Crystal & Symmetry & Case & Functional & Remark & Result & measured \\
\hline
ZrSiO$_4$ & I4$_1$/amd & point defect B$_{\mathrm{Si}}$, substitution level 1/8 & r2SCAN+D3(BJ)-ATM & - & total spin magnetic moment of the cell 1 Bohr magnetons; largest local magnetic moment (spin contribution) 0.181 Bohr magnetons & - \\
LiSr2RuO6 & P21/c & - & GGA-PBEsol & - & DOS within ~0.4 eV of E$_F$ 0.476 states/eV per atom; spin polarisation in the vicinity of the Fermi level 11.95 %; largest local magnetic moment (spin contribution) 0.193 Bohr magnetons & - \\
intermetallic Y$_4$ZnGa$_3$ & Pmm2 & - & GGA-PBEsol & - & DOS within ~0.4 eV of E$_F$ 0.984 states/eV per atom & - \\
Ni$_3$PtS$_4$ (nickel platinum sulfide) & Fmmm & - & DFT-LDA & doubtful: it includes the strain energy of another functional's geometry & ΔE$_f$ -0.44 eV atom⁻¹ & - \\
BaTiO3 & C2221 & Sr substituting for Ba (site 1 of 2), 1 in 6 & r2SCAN+rVV10 & - & calculated widest gap in the density of states around E$_F$ 2.377 eV; calculated HOMO-LUMO gap 2.377 eV & undoped BaTiO3 (tetragonal perovskite): band gap = 3.2 eV (approximate value) \\
Al$_7$As$_5$Sb$_2$ & I$\bar{4}$m2 & - & PBEsol+D3 & - & calculated widest gap in the density of states around E$_F$ 0.994 eV; calculated HOMO-LUMO gap 0.994 eV & - \\
MnRuNiGa & F-43m & neutral Ru-on-Ga antisite, 32-atom cell & GGA-PBEsol & doubtful: the cells may be in different spin or electronic states, so their differences needn't come from the stated change & DOS within ~0.4 eV of E$_F$ 0.867 states/eV per atom; spin polarisation in the vicinity of the Fermi level 40.46 %; total spin magnetic moment of the cell 28.44 Bohr magnetons & - \\
HfTi$_2$Te$_3$ (hafnium titanium telluride) & P$\bar{6}$2c & - & HSE & - & calculated electronic band gap 0.00 eV & - \\
intermetallic V$_4$CrMn$_3$ & P4/mmm & point defect W$_{\mathrm{Cr}}$, substitution level 1/4 & r²SCAN & doubtful: the average over energy may be far from the value at the Fermi level itself, and can even change the other way & DOS within ~0.4 eV of E$_F$ 0.519 states/eV per atom & - \\
HfTi$_2$Ge$_2$ (hafnium titanium germanide) & P4/mbm & - & GGA-PBEsol & without LO-TO splitting & highest Γ-point phonon frequency 305 cm⁻¹ & - \\
IrRh$_5$S$_8$ (iridium rhodium sulfide) & I$\bar{4}$m2 & point defect C$_{\mathrm{i}}^{0}$, 28-atom simulation cell & optB88-vdW & - & calculated HOMO-LUMO gap 0.000 eV & - \\
intermetallic BaRh$_2$Zn & R3m & (11$\bar{2}$0) surface, 8.7-Å-thick slab & rev-vdW-DF2 & doubtful: it includes the strain energy of another functional's geometry & surface energy σ 1.32 J m-2 & - \\